B2GP-PLYP-D3(BJ)//ωB97X-D3(BJ) predicts that the gas-phase dissociative electron attachment e⁻ + In(NMe2)2 → In(NMe2) + NMe2⁻ (remark: not checked against measurements) has a thermochemical threshold energy at 0 K of 0.12 eV.